Q: What does r2SCAN meta-GGA give for an O vacancy plus 2 H near the a-SiO2/a-InGaZnO4 heterointerface, model 2 (0.5 Å into the amorphous InGaZnO4 from interface 1) (remark: one site in one model; the passivant doesn't stay bonded at the defect; this method missed its lab check)?
A: The O-H bond length, charge state +4 is 0.987 Å, the harmonic O-H stretch frequency at charge +4 is 3292 cm-1, the O-H stretching-mode wavenumber including anharmonicity, charge state +4 is 2977 cm-1, the harmonic O-D bond-stretching wavenumber, charge state q = +4 is 2396 cm-1 and the anharmonic ν(O-D), q = +4 is 2231 cm-1.

Q: What does r2SCAN meta-GGA give for an O vacancy with added H near the interface of amorphous Al2O3 on amorphous InGa3Zn2O8 (0.3 Å into the amorphous InGa3Zn2O8 from interface 1) (remark: one site in one model; the passivant doesn't stay bonded at the defect; its depth differs with its charge; this method missed its lab check)?
A: The O-H bond length, charge state +3 is 0.983 Å, the harmonic O-H stretch frequency at charge +3 is 3383 cm-1, the O-H stretching-mode wavenumber including anharmonicity, charge state +3 is 3115 cm-1, the harmonic O-D bond-stretching wavenumber, charge state q = +3 is 2463 cm-1 and the anharmonic ν(O-D), q = +3 is 2322 cm-1.

Task: estimate the r2SCAN meta-GGA result for O vacancy decorated with 2 H atoms near the amorphous Al2O3/amorphous InGaZnO4 interface (2.0 Å into the amorphous Al2O3 from interface 1) (remark: one site in one model; the passivant doesn't stay bonded at the defect; its depth differs with its charge; this method missed its lab check).
Answer: O-H bond length, charge state +4 0.998 Å, harmonic O-H stretch frequency at charge +4 3041 cm-1, O-H stretching-mode wavenumber including anharmonicity, charge state +4 2654 cm-1, harmonic O-D bond-stretching wavenumber, charge state q = +4 2214 cm-1 and anharmonic ν(O-D), q = +4 2013 cm-1

Q: What does r2SCAN meta-GGA give for a Si dangling bond (backed by three Si, a centre of the Pb family) with added OH near the interface of SiO2/Si(001) interface (model 3) (0.9 Å into the Si from interface 1) (remark: one site in one model; this method missed its lab check)?
A: The O-H bond length, charge state 0 is 0.971 Å, the harmonic O-H stretch frequency at charge 0 is 3575 cm-1, the O-H stretching-mode wavenumber including anharmonicity, charge state 0 is 3314 cm-1, the harmonic O-D bond-stretching wavenumber, charge state q = 0 is 2603 cm-1 and the anharmonic ν(O-D), q = 0 is 2465 cm-1.